Simulation summary

formula, space group, system, theory, WF [eV]
FeIrO₄ (iron iridium oxide), No. 65, (100) face, DFT (r2SCAN), 6.6
V₅Ge₃ (vanadium germanide), No. 140, (110) face, r²SCAN+rVV10, 4.8
BiCo2O6, P-31m, (10-11) surface, r²SCAN+rVV10, 6.6
intermetallic MgNiIn, No. 70, "(133) face, non-spin-polarized", DFT (r2SCAN), 4.0
HfTa₁₁Si₂₄ (hafnium tantalum silicide), No. 5, (100) face, DFT (r2SCAN), 4.0
intermetallic Ta₅W₄, No. 139, (211) face, r²SCAN+rVV10, 4.4
ZrTi₄N₆ (zirconium titanium nitride), No. 63, (001) face, DFT (PBEsol), 4.2
Sr₂Pd₃As₃ (strontium palladium arsenide), No. 63, (001) face, DFT (r2SCAN), 1.9
Ca2Pd3Ge, R-3m, (11-23) surface, DFT (r2SCAN), 3.4
intermetallic Lu₃Pd, No. 62, (010) face, DFT (r2SCAN), 3.0
intermetallic BaPdBi, No. 187, (0001) face, DFT (r2SCAN), 1.7
ScZr₂Si₂ (scandium zirconium silicide), No. 127, (110) face, r²SCAN+rVV10, 3.1
cubic perovskite BaNbO3, Pm-3m, (210) surface, r²SCAN+rVV10, 2.2
Ba₄BiS₂ (barium bismuth sulfide), No. 63, (130) face, DFT (LDA), 2.5
Cd₃Bi₄Sb₂ (cadmium bismuth antimonide), No. 2, (001) face, r²SCAN+rVV10, 4.1
intermetallic YPt₂In, No. 194, (10-16) face, DFT (r2SCAN), 3.6
intermetallic La₃Pt₄Al₇, No. 12, (20-3) face, r²SCAN+rVV10, 3.3
intermetallic ZrVW, No. 74, (103) face, DFT (r2SCAN), 3.7
Heusler Au₂InZr, No. 225, (110) face, DFT (r2SCAN), 4.6
Tm₂AlSi₂ (thulium aluminum silicide), No. 71, (011) face, DFT (r2SCAN), 3.9
Th5Rh2, C2/c, (110) surface, DFT (r2SCAN), 3.0
intermetallic Co₄Al, No. 87, (312) face, DFT (r2SCAN), 4.4
LaIr₂Ge₂ (lanthanum iridium germanide), No. 129, (111) face, r²SCAN+rVV10, 4.2
intermetallic Ni₄In, No. 87, (121) face, DFT (r2SCAN), 4.7